Simulation summary

Ti13Mo13SiC25 (R3) by r2SCAN -> lattice constant a 10.93 Å, lattice constant c 15.82 Å